{"compound": "methylated amorphous SiO2 (a model of SiOCH), with 2.8 Si-CH3 and 1.4 OH per nm²", "system": "H2 adsorbed on a full inhibitor layer of CF3COOH (bound by CF3COOH + OH* → C2O2F3* + H2O; 0.7 per nm²), 1.45 nm² cell", "method": "transition-state theory on rev-vdW-DF2//r²SCAN+rVV10", "remark": "r2SCAN+rVV10 missed its lab check on layers' densities and losses; one patch of a glass that a learned potential made; the slab may have a lower form", "Ea(molecular desorption, 250 °C) in the Arrhenius rate law [eV]": 0.01, "base-10 logarithm of the rate constant for desorption of the intact molecule in s⁻¹ at 150 °C": 11.9, "base-10 logarithm of the rate constant for desorption of the intact molecule in s⁻¹ at 250 °C": 11.9, "base-10 logarithm of the rate constant for desorption of the intact molecule in s⁻¹ at 350 °C": 11.9, "base-10 logarithm of the rate constant for desorption of the intact molecule in s⁻¹ at 450 °C": 11.9}
{"compound": "clean (0001) facet of Ru", "system": "bis(cyclopentadienyl)ruthenium adsorbed on a full inhibitor layer of butanethiol (bound by BuSH → C4H9S* + ½ H2; 5.7 per nm²), less one molecule per cell,, 1.57 nm² cell", "method": "transition-state theory on optB88-vdW//r²SCAN+rVV10", "remark": "not checked against measurements; with estimated vibrations", "Ea(molecular desorption, 250 °C) in the Arrhenius rate law [eV]": 0.56, "base-10 logarithm of the rate constant for desorption of the intact molecule in s⁻¹ at 150 °C": 9.6, "base-10 logarithm of the rate constant for desorption of the intact molecule in s⁻¹ at 250 °C": 10.9, "base-10 logarithm of the rate constant for desorption of the intact molecule in s⁻¹ at 350 °C": 11.8}
{"compound": "a-Si3N4 with an areal density of 4.3 per nm² for NH2 and 4.3 per nm² for NH", "system": "bis(acetylacetonato)dioxomolybdenum adsorbed on a full inhibitor layer of acetic acid (bound by AcOH + NH2* → C2H3O2* + NH3; 4.3 per nm²), 1.16 nm² cell", "method": "transition-state theory on HSE06-D3(BJ)//r²SCAN+rVV10", "remark": "not checked against measurements; one patch of a glass that a learned potential made; the slab has a lower form; with estimated vibrations", "Ea(molecular desorption, 250 °C) in the Arrhenius rate law [eV]": 0.99, "base-10 logarithm of the rate constant for desorption of the intact molecule in s⁻¹ at 150 °C": 6.7, "base-10 logarithm of the rate constant for desorption of the intact molecule in s⁻¹ at 250 °C": 9.0, "base-10 logarithm of the rate constant for desorption of the intact molecule in s⁻¹ at 350 °C": 10.5}
{"compound": "OH-terminated amorphous Al2O3 (7.2 OH nm⁻²)", "system": "CF3C2H4SH adsorbed, 1.11 nm² cell", "method": "transition-state theory on optB88-vdW//r²SCAN+rVV10", "remark": "not checked against measurements; one patch of a glass that a learned potential made; the slab has a lower form", "Ea(molecular desorption, 250 °C) in the Arrhenius rate law [eV]": 0.94, "base-10 logarithm of the rate constant for desorption of the intact molecule in s⁻¹ at 150 °C": 6.8, "base-10 logarithm of the rate constant for desorption of the intact molecule in s⁻¹ at 250 °C": 9.0, "base-10 logarithm of the rate constant for desorption of the intact molecule in s⁻¹ at 350 °C": 10.4, "base-10 logarithm of the rate constant for desorption of the intact molecule in s⁻¹ at 450 °C": 11.4}